DFT results

At the ωB97M-V//ωB97X-D3(BJ) level, gaseous AuF2 (name: gold difluoride) (remark: not a one-electron transition, so may not be a spectrum's first strong band) shows a F 2p contribution to the orbital from which the electron is removed in vertical ionisation of 62 %, an Au 5d contribution to the orbital from which the electron is removed in vertical ionisation of 38 % and an RMS radius of the orbital vacated by vertical ionization of 1.7 Å.
According to ωB97M-V//ωB97X-D3(BJ), gaseous ZrF4 (name: zirconium tetrafluoride) has a F 2p contribution to the orbital from which the electron is removed in vertical ionisation of 99 % and an RMS radius of the orbital vacated by vertical ionization of 1.9 Å.